The point defect B_Si in zircon (ZrSiO4) (μi = μi(pure element) for every species) was studied in r2SCAN with HSE06 band edges (remark: not checked against measurements), where its defect formation energy with EF halfway between the VBM and CBM equals 2.38 eV and its energetically most favorable charge state, Fermi level halfway between VBM and CBM equals -1 e.
Within r2SCAN+rVV10 with HSE06 band edges, the point defect Li_Zn in ordered Mg0.5Zn0.5Se [P-4m2, No. 115] (ordered alloy, chemical potentials referenced to the elemental phases) (remark: not checked against measurements) is found to have a defect formation energy with EF halfway between the VBM and CBM of -0.35 eV and an energetically most favorable charge state, Fermi level halfway between VBM and CBM of -1 e.